Task: estimate the RPBE on r2SCAN geometries result for the point defect W_i in ZrC in Fm-3m (remark: not checked against measurements).
Answer: solution energy (against bulk W) 8.44 eV

Task: estimate the RPBE on r2SCAN geometries result for an extra Pd atom in amorphous TaC (relaxed from the largest voids, mean over sites) (remark: not checked against measurements; a learned potential made the glass; the glass settled further at some sites).
Answer: solution energy (against bulk Pd) -0.36 eV

Task: estimate the RPBE on r2SCAN geometries result for the point defect Bi_Mo in MoN in Pnma (chemical-potential range limited by precipitation of the pure elements or by vacancies forming spontaneously, without other compounds as competing phases) (remark: not checked against measurements; the perfect host can distort, which makes this less sure).
Answer: solution energy (Mo-rich, Bi from bulk Bi) 5.71 eV and solution energy (N-rich, Bi from bulk Bi) 5.27 eV

Task: estimate the r2SCAN+rVV10 on rescaled r2SCAN geometries result for N trapped at a vacancy of Ti in TiC in Fm-3m (N next to 5 Ti, host C displaced off the lattice sites, including the vacancy's formation, N taken from N2 gas, removed Ti referred to the pure element) (remark: not checked against measurements).
Answer: solution energy (without zero-point energy) 4.21 eV and solution energy (with zero-point energy from r2SCAN) 4.23 eV